HISS run on Si dangling bond (backed by two N and one O) near the interface of SiO2 on Si3N4, 0.7 Å into the amorphous Si3N4 from interface 2, total charge +1, reaction: Si-H → bare Si + H on a nearby anion (remark: one path at one site in one model; the reactants have a lower arrangement; not checked against measurements) finished: energy of the initial state relative to the neutral passivated site alone and a hole at the valence edge of amorphous Si3N4 = -0.34 eV